- bare (100)-oriented TiN surface, ordered monolayer of the alcohol C12H26O (R-OH → RO* + ½ H2, R = dodecyl), packing density 3.2 molecules/nm², 2 per supercell: rev-vdW-DF2 number of gauche bonds in the tails 0 per cell, mean number of bonds to the surface 1 per molecule, mean bond length from the molecule's O to the surface's Ti 1.85 Å